Calculated properties

According to r2SCAN, CuBeAlO3 (R-3m) has a ρ_calc of 4.63 g/cc, a signed distance to the hull of all other phases (positive above) of 6 meV atom⁻¹ and an atomisation energy per atom of 5.81 eV/atom. At the r2SCAN level, Na3Er4MgPd24O32 (Imm2) shows a ρ_calc of 8.37 g/cc, a signed distance to the hull of all other phases (positive above) of 24 meV atom⁻¹ and a Fermi-level density of states of 0.11 per eV per atom. According to r2SCAN, Ti2Nb2Pt5 (I4mm) has a ρ_calc of 14.79 g/cc, a signed distance to the hull of all other phases (positive above) of 73 meV atom⁻¹, an atomisation energy per atom of 6.41 eV/atom and a Fermi-level density of states of 0.69 per eV per atom. According to r2SCAN, SrPbSiO5 (C2/c) has a ρ_calc of 6.09 g/cc and an atomisation energy per atom of 5.29 eV/atom. According to r2SCAN, Co12Zn3InN3 (R3m) has a ρ_calc of 8.56 g/cc, a signed distance to the hull of all other phases (positive above) of 72 meV atom⁻¹, an atomisation energy per atom of 4.07 eV/atom and a Fermi-level density of states of 0.46 per eV per atom. At the r²SCAN+rVV10 level, NaCaSb (Pnma) shows a ρ_calc of 3.57 g/cc, a signed distance to the hull of all other phases (positive above) of -33 meV atom⁻¹ and an atomisation energy per atom of 3.01 eV/atom. According to r2SCAN, RuOs3Al4Si2 (Amm2) has a ρ_calc of 10.45 g/cc, a signed distance to the hull of all other phases (positive above) of 2 meV atom⁻¹, an atomisation energy per atom of 6.07 eV/atom and a Fermi-level density of states of 0.04 per eV per atom. At the r²SCAN+U level, AlTi3O8 (P-1) (NSP calculation) shows a ρ_calc of 3.62 g/cc.